Computed values

With r²SCAN+rVV10, we obtain for a wurtzite-phase GaN(0001) film with top and bottom RuAl(110) electrodes shorted together (8 cation planes thick, CsCl-type RuAl strained to fit the film, abrupt single-domain model, at the interface that the polarization points toward) (remark: not checked against measurements; the electrode is strained by up to 7.6%; the film reconstructed here) a distance from the film's outermost cations to the electrode's first plane of 2.44 Å, a buckling of the electrode's first plane of 0.37 Å, a Bader charge of the nearer half of the electrode of -0.85 e/nm², a mean Bader charge of the film's outermost N of -1.56 e and a greatest height of the film's N beyond its outermost cations of -0.68 Å.